Computed values

With HSE, we obtain for vanadium (V, which isn't a vacancy) on Si's site next to a vacancy of Si in 4H-SiC [P63mc] (in its lowest form at each charge) (remark: the spin is unsure; not checked against measurements) a relaxation volume of the defect with charge -3, electron chemical potential at the VBM of 7.2 Å3, an Ω_rel for q = -3 with EF at the conduction-band minimum of 6.0 Å3, a formation energy shift per percent of tensile biaxial (001) strain, q = -3, at EF = EV of -172 meV/%, a dE_f/dε for uniaxial stress ∥ [100] (ε > 0 in tension, q = -3, EF = E_VBM, min. over orientations) of -95 meV/% and a maximum strain derivative of the defect formation energy over orientations, uniaxial tension along [100], charge state -3, Fermi level at the VBM of -52 meV/%.